Computed values

freestanding ZrO2 membrane with (101) faces and 8 cation layers, derived from the polar oIII polymorph (Pca2_1), polar along c, added Cl⁻/H⁺ ion pairs at 1 per 37 Å² cell, anion on the positive face and cation on the negative by r2SCAN+rVV10 (remark: not checked against measurements; the bare film is only metastable; sensitive to the arrangement of H) → change in ionization potential relative to the bare film (from the bulk VBM, averaged over both surfaces) -0.07 eV